Computed values

| formula | symmetry | system | method | remark | result |
|---|---|---|---|---|---|
| α-cristobalite SiO2(101) with 4.9 NH2 per nm² | - | band of the rock of CH3 bonded to Si (the highest in wavenumber of 3 such; 3 modes per cell) at the reacting site after the step N-H* + SiMe3(NMe2) → N-SiMe3* + HNMe2, 1.6 nm² cell | r2SCAN+rVV10 | such values missed their lab check in r2SCAN+rVV10; one of several forms of this termination; the product may have lower forms | harmonic wavenumber (intensity-weighted mean) 865 cm-1; harmonic wavenumber with D in place of H 758 cm-1 |
| OH-functionalized Si(111) surface with one group bonded to each top-layer Si | - | band of the bend of OH bonded to Si (mixed with the motion of the slab's own bonds; 9 modes per cell), cell area 1.2 nm² | r2SCAN+rVV10 | an idealized termination | harmonic wavenumber (intensity-weighted mean) 943 cm-1; harmonic wavenumber with D in place of H 697 cm-1 |
| beta-Si$_{3}$N$_{4}$ | P6$_{3}$/m | Hf-C pair (Hf$_\text{Si}$–C$_\text{Si}$), charge 0, C1 but nearly Cs symmetry, local vibrational mode: the highest of 2, mainly a stretch of N-C | HSE06 at r2SCAN's lattice | - | harmonic wavenumber 1353 cm-1 |
| hydroxylated ($\bar{1}$11) surface of monoclinic HfO$_{2}$ with 2.3 terminal OH/nm² and 2.3 bridging OH/nm² | - | band of the wag of CH2 bonded to C and Zn (mixed with the rock of CH3 bonded to C; one mode per cell) at the reacting site after the step O-H* + ZnEt2 → O-ZnEt* + C2H6, cell area 1.3 nm² | rev-vdW-DF2 | such values missed their lab check in r2SCAN+rVV10; the product may have lower forms | harmonic wavenumber 1155 cm-1 |